Task: estimate the PBEsol result for Ca$_8$Co [Fm$\bar{3}$m].
Answer: longitudinal sound velocity v$_l$ (polycrystalline) 4.049 km/s, S-wave velocity of the polycrystalline material 2.223 km/s and Debye characteristic temperature from elastic data 222.8 K